First-principles data

Compound	Symmetry	Method	Remark	Energy of mixing from Ir7NiGe4 and Ir7NiSn4 in the C2/m structure [meV/atom]
Ge<sub>3</sub>Ir<sub>7</sub>NiSn	Cm, no. 8	HSE	doubtful: it includes the strain energy of another functional's geometry	17.86